First-principles data

Within HSE06, a neutral palladium antisite on the indium site in palladium indium germanide Pd5InGe [P4/mmm] (28-atom cell) is found to have a near-Fermi-level density of states (DOS, window half-width ≈ 0.4 eV) of 0.316 states/eV per atom.
Within HSE06, Ge substituting for Si (next to 6 Ni, 1 Ru and 6 Si) in RuNi3Si4 [R3] (1 in 16) is found to have a near-Fermi-level density of states (DOS, window half-width ≈ 0.4 eV) of 0.218 states/eV per atom.
Within PBEsol, a zinc atom occupying a silver lattice site in chromium silver selenide CrAg3Se4 [P-43m] (1 in 12) is found to have a near-Fermi-level density of states (DOS, window half-width ≈ 0.4 eV) of 0.392 states/eV per atom, a degree of spin polarisation around EF of 62.91 %, a net spin magnetisation per cell of 5.066 μ_B and a highest spin magnetic moment among all atomic sites of 1.739 μ_B.
Within r2SCAN+D3(BJ), a bismuth atom occupying a sulfur lattice site (site 7 of 8) in niobium tungsten sulfide NbW3S8 [Pm] (1 in 32) is found to have a near-Fermi-level density of states (DOS, window half-width ≈ 0.4 eV) of 0.253 states/eV per atom.